Simulation summary

Compound, Symmetry, Functional, Remark, Result
NaH2AsO4·H2O, "P212121, No. 19", DFT-r2SCAN, -, lattice thermal conductivity along a at 300 K by the Boltzmann equation in r2SCAN 1.36 W/(m K); lattice thermal conductivity along b at 300 K by the Boltzmann equation in r2SCAN 1.72 W/(m K); lattice thermal conductivity along c at 300 K by the Boltzmann equation in r2SCAN 1.40 W/(m K); free path beyond which half of the heat is carried at 300 K by the Boltzmann equation in r2SCAN 9.7 nm; mean lattice thermal conductivity with one isotope of each element at 300 K by the Boltzmann equation in r2SCAN 1.50 W/(m K); share of the heat-carrying phonons' scattering that is by four-phonon collisions at 300 K by the Boltzmann equation in r2SCAN 17.2 %
LaMnOSb, "P4/nmm, No. 129", DFT-r2SCAN, without scattering by spins, lattice thermal conductivity along a at 300 K by the Boltzmann equation in r2SCAN 7.47 W/(m K); lattice thermal conductivity along b at 300 K by the Boltzmann equation in r2SCAN 7.47 W/(m K); lattice thermal conductivity along c at 300 K by the Boltzmann equation in r2SCAN 3.52 W/(m K); mean lattice thermal conductivity with one isotope of each element at 300 K by the Boltzmann equation in r2SCAN 6.16 W/(m K); lattice thermal conductivity in its best direction at 300 K by the Boltzmann equation in r2SCAN 7.47 W/(m K)
MgSnAsP, I212121, DFT-r2SCAN, -, lattice thermal conductivity along a at 300 K by the Boltzmann equation in r2SCAN 12.81 W/(m K); lattice thermal conductivity along b at 300 K by the Boltzmann equation in r2SCAN 13.38 W/(m K); lattice thermal conductivity along c at 300 K by the Boltzmann equation in r2SCAN 13.88 W/(m K); free path beyond which half of the heat is carried at 300 K by the Boltzmann equation in r2SCAN 217.9 nm; mean lattice thermal conductivity with one isotope of each element at 300 K by the Boltzmann equation in r2SCAN 13.78 W/(m K); share of the heat-carrying phonons' scattering that is by four-phonon collisions in r2SCAN at 300 K 8.5 %
AlLu3O6, "R-3, No. 148", DFT-r2SCAN, -, lattice thermal conductivity along a at 300 K by the Boltzmann equation in r2SCAN 11.96 W/(m K); lattice thermal conductivity along b at 300 K by the Boltzmann equation in r2SCAN 11.96 W/(m K); lattice thermal conductivity along c at 300 K by the Boltzmann equation in r2SCAN 10.62 W/(m K); free path beyond which half of the heat is carried at 300 K by the Boltzmann equation in r2SCAN 127.7 nm; mean lattice thermal conductivity with one isotope of each element at 300 K by the Boltzmann equation in r2SCAN 11.52 W/(m K); share of the heat-carrying phonons' scattering that is by four-phonon collisions at 300 K by the Boltzmann equation in r2SCAN 2.1 %